DFT results

SevenNet-l3i5 (machine-learned potential) predicts that Ni3PtSiGe3 (space group Pm) has a bulk modulus B0 of 147 GPa.
PBEsol predicts that W2NbTaO8 (space group Cmm2) has a N(E) within ~0.4 eV of EF of 0.377 states/eV per atom.